First-principles data

formula; space group; method; result
CsTlIBr; R3m; r2SCAN shifted to the HSE06 gap+SOC; "long-wavelength index of refraction 1.96; high-frequency dielectric constant ε∞ 3.85; real part of the complex refractive index at 589 nm 2.05; static electronic birefringence 0.019; birefringence at 589 nm 0.020; V-number 15"
Na3Bi2ScO6; C2/m, No. 12; r2SCAN shifted to the HSE06 gap; "long-wavelength index of refraction 2.19; high-frequency dielectric constant ε∞ 4.81; real part of the complex refractive index at 589 nm 2.29; static electronic birefringence 0.190; birefringence at 589 nm 0.208; threshold energy for direct absorption of 1 per micrometer 3.50 eV"
Tl2ZnSiTe4; I-42m, No. 121; r2SCAN+rVV10 shifted to the HSE06 gap; "long-wavelength index of refraction 3.35; high-frequency dielectric constant ε∞ 11.2; real part of the complex refractive index at 589 nm 4.02; static electronic birefringence 0.114; birefringence at 589 nm 0.521; threshold energy for direct absorption of 1 per micrometer 1.50 eV"
Li2CdZnF6; R3, No. 146; r2SCAN shifted to the HSE06 gap; "long-wavelength index of refraction 1.49; high-frequency dielectric constant ε∞ 2.21; real part of the complex refractive index at 589 nm 1.50; static electronic birefringence 0.011; birefringence at 589 nm 0.011; V-number 83"